Computed values

At the r2SCAN+rVV10 level, the reaction O-H* + Ru(EtCp)2 → O-Ru(EtCp)* + EtCpH (Ru(EtCp)2 = bis(ethylcyclopentadienyl)ruthenium) at a full inhibitor layer of tris(dimethylamino)(methyl)silane (bound by SiMe(NMe2)3 + H* → SiC5H15N2* + C2H7N; 0.7 per nm²) on SiOCH, modeled as methylated amorphous SiO2 with 2.8 Si-CH3 and 1.4 OH per nm² (slab cell with a surface area of 1.45 nm²) (remark: one patch of a glass that a learned potential made; the slab may have a lower form) shows a reacting H-C distance at the transition state of 1.35 Å, a reacting Ru-O distance at the transition state of 2.16 Å, a reacting O-H distance at the transition state of 1.27 Å, a reacting Ru-C distance at the transition state (shortest of 5) of 2.16 Å and a reacting Ru-C distance at the transition state (longest of 5) of 3.00 Å. According to r2SCAN+rVV10, the reaction [C5H6O2]H* + RuCp2 → [C5H6O2]Ru(C5H5)* + CpH (RuCp2 = bis(cyclopentadienyl)ruthenium) at a full inhibitor layer of acetylacetone (enol) (bound by Hacac → C5H7O2* + ½ H2; 2.5 per nm²) on bare Ru(0001) slab (slab cell with a surface area of 1.57 nm²) has a reacting H-C distance at the transition state of 1.35 Å, a reacting Ru-O distance at the transition state of 2.21 Å, a reacting O-H distance at the transition state of 1.26 Å, a reacting Ru-C distance at the transition state (shortest of 5) of 2.17 Å and a reacting Ru-C distance at the transition state (longest of 5) of 2.95 Å. At the r2SCAN+rVV10 level, the reaction O-H* + Ru(tmm)(CO)3 → O-Ru(CO)3(tmm·H)* (Ru(tmm)(CO)3 = tricarbonyl(trimethylenemethane)ruthenium) at a full inhibitor layer of 3-hexyne (bound by hexyne + H* → C6H11*; 2.7 per nm²) on amorphous TiO2 with 4.1 OH per 100 Å² of surface (slab cell with a surface area of 1.46 nm²) (remark: one patch of a glass that a learned potential made) shows a reacting H-C distance at the transition state of 1.52 Å, a reacting Ru-O distance at the transition state of 2.23 Å, a reacting O-H distance at the transition state of 1.12 Å and a reacting Ru-C distance at the transition state of 3.32 Å. At the r2SCAN+rVV10 level, the reaction O-H* + Ru(tmm)(CO)3 → O-Ru(CO)3(tmm·H)* (Ru(tmm)(CO)3 = tricarbonyl(trimethylenemethane)ruthenium) at a full inhibitor layer of aniline (bound by aniline + OH* → C6H6N* + H2O; 4.2 per nm²), less one molecule per cell, on amorphous HfO2 with 6.7 OH per 100 Å² of surface (slab cell with a surface area of 1.19 nm²) (remark: one patch of a glass that a learned potential made) shows a reacting H-C distance at the transition state of 1.51 Å, a reacting Ru-O distance at the transition state of 2.35 Å, a reacting O-H distance at the transition state of 1.16 Å and a reacting Ru-C distance at the transition state of 3.13 Å. According to r2SCAN+rVV10, the reaction O-H* + Ru(EtCp)2 → O-Ru(EtCp)* + EtCpH (Ru(EtCp)2 = bis(ethylcyclopentadienyl)ruthenium) at a full inhibitor layer of aniline (bound by aniline + OH* → C6H6N* + H2O; 3.6 per nm²), less one molecule per cell, on native cobalt oxide, modelled as wurtzite CoO(0001) with 5.7 bridging OH/nm² (slab cell with a surface area of 1.40 nm²) (remark: the reference layer relaxed to a lower form) has a reacting H-C distance at the transition state of 1.43 Å, a reacting Ru-O distance at the transition state of 3.39 Å, a reacting O-H distance at the transition state of 1.26 Å, a reacting Ru-C distance at the transition state (shortest of 5) of 2.26 Å and a reacting Ru-C distance at the transition state (longest of 5) of 3.45 Å. At the r2SCAN+rVV10 level, the reaction O-H* + Mo(MeCp)(CO)2(NO) → O-Mo(CO)2(NO)* + MeCpH (Mo(MeCp)(CO)2(NO) = dicarbonyl(methylcyclopentadienyl)(nitrosyl)molybdenum) at a full inhibitor layer of acetic acid (bound by AcOH + OH* → C2H3O2* + H2O; 5.4 per nm²) on amorphous Al2O3 with 7.2 OH per nm² (1.11 nm² cell) (remark: one patch of a glass that a learned potential made; the reference layer relaxed to a lower form; the slab has a lower form) shows a reacting H-C distance at the transition state of 1.37 Å, a reacting Mo-O distance at the transition state of 2.12 Å, a reacting O-H distance at the transition state of 1.30 Å, a reacting Mo-C distance at the transition state (shortest of 5) of 2.54 Å and a reacting Mo-C distance at the transition state (longest of 5) of 3.90 Å. At the r2SCAN+rVV10 level, the reaction N-H* + Ru(PhEt)(Et-chd) → N-Ru(Et-chd)(PhEt·H)* (Ru(PhEt)(Et-chd) = (1-ethyl-1,4-cyclohexadiene)(ethylbenzene)ruthenium) at a full inhibitor layer of acetic acid (bound by AcOH + NH2* → C2H3O2* + NH3; 4.3 per nm²) on amorphous Si3N4 with 4.3 NH2 and 4.3 NH per nm² (1.16 nm² cell) (remark: one patch of a glass that a learned potential made; the slab has a lower form) shows a reacting H-C distance at the transition state of 1.38 Å, a reacting Ru-N distance at the transition state of 2.16 Å, a reacting N-H distance at the transition state of 2.38 Å and a reacting Ru-C distance at the transition state of 2.15 Å. According to r2SCAN+rVV10, the reaction O-H* + Ru(EtCp)2 → O-Ru(EtCp)* + EtCpH (Ru(EtCp)2 = bis(ethylcyclopentadienyl)ruthenium) at a full inhibitor layer of acetic acid (bound by AcOH + OH* → C2H3O2* + H2O; 4.5 per nm²), less one molecule per cell, on hydroxylated m-ZrO2(-111) with 4.5 bridging OH/nm² (slab cell with a surface area of 1.33 nm²) has a reacting H-C distance at the transition state of 1.33 Å, a reacting Ru-O distance at the transition state of 3.13 Å, a reacting O-H distance at the transition state of 1.34 Å, a reacting Ru-C distance at the transition state (shortest of 5) of 2.18 Å and a reacting Ru-C distance at the transition state (longest of 5) of 3.23 Å. At the r2SCAN+rVV10 level, the reaction O-H* + Ru(tmm)(CO)3 → O-Ru(CO)3(tmm·H)* (Ru(tmm)(CO)3 = tricarbonyl(trimethylenemethane)ruthenium) at a full inhibitor layer of 3-hexyne (bound by hexyne + H* → C6H11*; 2.8 per nm²) on Cu2O(100) with 5.6 bridging OH/nm² (model of native copper oxide) (slab cell with a surface area of 1.43 nm²) shows a reacting H-C distance at the transition state of 1.39 Å, a reacting Ru-O distance at the transition state of 2.23 Å, a reacting O-H distance at the transition state of 1.18 Å and a reacting Ru-C distance at the transition state of 3.25 Å. At the r2SCAN+rVV10 level, the reaction O-H* + Ru(EtCp)2 → O-Ru(EtCp)* + EtCpH (Ru(EtCp)2 = bis(ethylcyclopentadienyl)ruthenium) at a full inhibitor layer of (dimethylamino)trimethylsilane (bound by SiMe3(NMe2) + H* → SiC3H9* + C2H7N; 2.5 per nm²) on disordered RuO2 layer on Ru(0001), with 3.8 OH per nm² (a model of ruthenium's native oxide) (1.57 nm² cell) (remark: a surface atom is drawn up, over an unknown barrier; an unconfirmed saddle; one patch of a glass that a learned potential made) shows a reacting H-C distance at the transition state of 1.36 Å, a reacting Ru-O distance at the transition state of 2.06 Å, a reacting O-H distance at the transition state of 1.25 Å, a reacting Ru-C distance at the transition state (shortest of 5) of 2.22 Å and a reacting Ru-C distance at the transition state (longest of 5) of 3.26 Å. According to r2SCAN+rVV10, the reaction [C4H10O3P]H* + Hf(MeCp)2Me(OMe) → [C4H10O3P]Hf(MeCp)2(OMe)* + CH4 (Hf(MeCp)2Me(OMe) = methoxo(methyl)bis(methylcyclopentadienyl)hafnium) at a full inhibitor layer of butylphosphonic acid (bound by BuPO3H2 → PC4H10O3* + ½ H2; 5.4 per nm²), less one molecule per cell, on bare W(110) slab (slab cell with a surface area of 1.48 nm²) (remark: the reference layer relaxed to a lower form) has a reacting H-C distance at the transition state of 1.38 Å, a reacting Hf-O distance at the transition state of 5.10 Å, a reacting O-H distance at the transition state of 1.25 Å and a reacting Hf-C distance at the transition state of 2.49 Å. According to r2SCAN+rVV10, the reaction [C6H5N]H* + ZnEt2 → [C6H5N]ZnEt* + C2H6 (ZnEt2 = diethylzinc) at a full inhibitor layer of aniline (bound by aniline → C6H6N* + ½ H2; 2.6 per nm²) on bare Mo(110) (1.54 nm² cell) has a reacting H-C distance at the transition state of 1.51 Å, a reacting Zn-N distance at the transition state of 2.12 Å, a reacting N-H distance at the transition state of 1.32 Å and a reacting Zn-C distance at the transition state of 2.18 Å. According to r2SCAN+rVV10, the reaction [C4H12NSi]H* + Ru(EtCp)2 → [C4H12NSi]Ru(EtCp)* + EtCpH (Ru(EtCp)2 = bis(ethylcyclopentadienyl)ruthenium) at a full inhibitor layer of bis(dimethylamino)dimethylsilane (bound by SiMe2(NMe2)2 + 2 H* → SiC4H13N* + C2H7N; 2.0 per nm²), less one molecule per cell, on amorphous WO3 with 4.1 OH per nm² (a model of tungsten's native oxide) (1.46 nm² cell) (remark: one patch of a glass that a learned potential made) has a reacting H-C distance at the transition state of 1.41 Å, a reacting Ru-N distance at the transition state of 3.84 Å, a reacting N-H distance at the transition state of 1.36 Å, a reacting Ru-C distance at the transition state (shortest of 5) of 2.24 Å and a reacting Ru-C distance at the transition state (longest of 5) of 3.61 Å.